First-principles data

formula; case; theory; remark; reaction threshold energy from thermochemistry at 0 K [eV]
the gas-phase dissociative ionization e⁻ + RuCp(CO)2 → RuCp(CO) + CO⁺ + 2 e⁻; -; ωB97M-V//ωB97X-D3(BJ); not checked against measurements; 16.34
gas-phase DEA reaction TaS2 + e⁻ → TaS + S⁻; -; PBE0-D3(BJ)//ωB97X-D3(BJ); "not checked against measurements; a ground state's spin is unsure"; 3.37
gas-phase dissociative ionization e⁻ + EtOH → CH2OH + CH3⁺ + 2 e⁻; parent molecule: ethanol; ωB97M-V//ωB97X-D3(BJ); -; 13.41
gas-phase dissociative electron attachment e⁻ + IrMeF2 → IrMeF⁻ (rearranged) + F; -; CCSD(T)//ωB97X-D3(BJ); "not checked against measurements; a ground state's spin is unsure"; 1.99
the gas-phase dissociative ionization e⁻ + SiOF(OH) → SiF(OH) + O⁺ + 2 e⁻; -; PBE0-D3(BJ)//ωB97X-D3(BJ); not checked against measurements; 19.19
gas-phase dissociative ionization e⁻ + BH2(NMe2) → BH2 + NMe2⁺ + 2 e⁻; -; PBE0-D3(BJ)//ωB97X-D3(BJ); "not checked against measurements; a ground state's spin is unsure; the ion is taken intact, though it has a lower isomer"; 14.20
the gas-phase ion-pair formation e⁻ + ZrCl3(OEt) → ZrCl3⁻ + OEt⁺ (rearranged) + e⁻; -; PBE0-D3(BJ)//ωB97X-D3(BJ); "not checked against measurements; a ground state's spin is unsure"; 9.94
gas-phase DEA reaction MoO2H2 + e⁻ → MoO2H + H⁻; -; B2GP-PLYP-D3(BJ)//ωB97X-D3(BJ); not checked against measurements; 2.49
electron-impact cracking of RuO2H gas to Ru(O)H⁺ + O + 2e⁻; -; B2GP-PLYP-D3(BJ)//ωB97X-D3(BJ); "not checked against measurements; a ground state's spin is unsure"; 14.54
gas-phase dissociative electron attachment e⁻ + 1,3-C4F6 → C2F3⁻ + C2F3; parent molecule: hexafluoro-1,3-butadiene; B2GP-PLYP-D3(BJ)//ωB97X-D3(BJ); not checked against measurements; 3.13
gas-phase dissociative electron attachment e⁻ + Hf(SiMe3)Cl3 → Hf(SiMe3)Cl2⁻ + Cl; -; ωB97M-V//ωB97X-D3(BJ); "not checked against measurements; a ground state's spin is unsure"; 4.39
gas-phase dissociative electron attachment e⁻ + GeMeI3 → GeMeI2 + I⁻; -; CCSD(T)//ωB97X-D3(BJ); not checked against measurements; -0.36
gas-phase ion-pair formation e⁻ + SiF3(NEt2) → SiF2(NEt2)⁺ + F⁻ + e⁻; -; ωB97M-V//ωB97X-D3(BJ); not checked against measurements; 10.51
gas-phase dissociative ionization e⁻ + SnF4(NHMe2) → SnF3(NHMe2)⁺ + F + 2 e⁻; -; ωB97M-V//ωB97X-D3(BJ); not checked against measurements; 12.16
the gas-phase ion-pair formation e⁻ + SnCl2(NCMe) → SnCl(NCMe)⁺ + Cl⁻ + e⁻; NCMe: acetonitrile; B2GP-PLYP-D3(BJ)//ωB97X-D3(BJ); not checked against measurements; 6.39
gas-phase dissociative electron attachment e⁻ + SiCl4(NHMe2) → SiCl3(NHMe2) + Cl⁻; -; PBE0-D3(BJ)//ωB97X-D3(BJ); not checked against measurements; 0.57
the gas-phase dissociative ionization e⁻ + SiMe3(OH) → SiMe2(OH)⁺ + CH3 + 2 e⁻; -; B2GP-PLYP-D3(BJ)//ωB97X-D3(BJ); not checked against measurements; 10.00
gas-phase ion-pair formation e⁻ + GaMe(OEt) → GaMe⁺ + OEt⁻ + e⁻; -; PBE0-D3(BJ)//ωB97X-D3(BJ); not checked against measurements; 8.46
gas-phase DEA reaction SiH3I + e⁻ → SiH3 + I⁻; -; r2SCAN-D4//ωB97X-D3(BJ); not checked against measurements; 0.03
gas-phase dissociative electron attachment e⁻ + Rh(C5Me5)(C2H4) → Rh(C5Me5)⁻ + C2H4; -; ωB97M-V//ωB97X-D3(BJ); not checked against measurements; 1.43
polar dissociation of an isolated GeCl(OH)2 molecule to GeCl(OH)⁺ and OH⁻ by electron impact; -; PBE0-D3(BJ)//ωB97X-D3(BJ); not checked against measurements; 10.40
gas-phase dissociative electron attachment e⁻ + MoCpH(CO)2 → MoCp(CO)2 + H⁻; -; B2GP-PLYP-D3(BJ)//ωB97X-D3(BJ); "not checked against measurements; a ground state's spin is unsure"; 2.15
electron-impact cracking of CrCl2 gas to CrCl⁺ + Cl + 2e⁻; -; CCSD(T)//ωB97X-D3(BJ); not checked against measurements; 12.12
the gas-phase ion-pair formation e⁻ + GeCl(NH2) → Ge(NH2)⁺ + Cl⁻ + e⁻; -; B2GP-PLYP-D3(BJ)//ωB97X-D3(BJ); not checked against measurements; 7.45
the gas-phase dissociative electron attachment e⁻ + GeMeEt → GeEt⁻ + CH3; -; B2GP-PLYP-D3(BJ)//ωB97X-D3(BJ); not checked against measurements; 1.88
gas-phase dissociative ionization e⁻ + HfBr(NMe2) → HfBr + NMe2⁺ + 2 e⁻; -; PBE0-D3(BJ)//ωB97X-D3(BJ); "not checked against measurements; the spin-orbit correction may lower a closed shell slightly too much; a ground state's spin is unsure; the ion is taken intact, though it has a lower isomer"; 12.78
the gas-phase dissociative electron attachment e⁻ + OsO4 → OsO3 + O⁻; -; B2GP-PLYP-D3(BJ)//ωB97X-D3(BJ); not checked against measurements; 3.43
gas-phase ion-pair formation e⁻ + AlHMeCl → AlMeCl⁺ + H⁻ + e⁻; -; B2GP-PLYP-D3(BJ)//ωB97X-D3(BJ); not checked against measurements; 9.89
the gas-phase dissociative ionization e⁻ + Li(allyl) → Li⁺ + allyl + 2 e⁻; -; ωB97M-V//ωB97X-D3(BJ); not checked against measurements; 7.58
the gas-phase ion-pair formation e⁻ + Nb(O)Me → NbO⁺ + CH3⁻ + e⁻; -; r2SCAN-D4//ωB97X-D3(BJ); not checked against measurements; 10.05
gas-phase dissociative electron attachment e⁻ + ZrCl3(dmp) → ZrCl3 + dmp⁻; dmp: 3-dimethylaminopropyl; r2SCAN-D4//ωB97X-D3(BJ); not checked against measurements; 3.64
the gas-phase dissociative electron attachment e⁻ + HfCl3(SMe) → HfCl3 + SMe⁻; -; r2SCAN-D4//ωB97X-D3(BJ); not checked against measurements; 2.11